First-principles data

optB86b-vdW on r²SCAN geometries run on molybdenum (Mo) (space group Im-3m), substitutional scandium atom (remark: not checked against measurements) finished: heat of solution of Sc from bulk scandium = -0.23 eV
DD-PBE0 on r²SCAN geometries run on an extra Ir atom in amorphous ZrO2, charge +3, Fermi level at mid-gap, mean over cells' lowest sites (remark: not checked against measurements; a learned potential made the glass) finished: dissolution energy with respect to a free Ir atom = -4.74 eV
RPBE on r²SCAN geometries run on Ta2AlC (space group P63/mmc), V on Al's site (remark: not checked against measurements) finished: solution energy of V relative to bulk V and bulk Al = 0.96 eV
DD-PBE0 on r²SCAN geometries run on additional iridium atom in the amorphous WO3 matrix, in charge state +3, EF = (E_VBM + E_CBM)/2, averaged over the most favourable site per cell (remark: not checked against measurements; a learned potential made the glass; the glass settled further in some cells) finished: dissolution energy with respect to a free Ir atom = -8.49 eV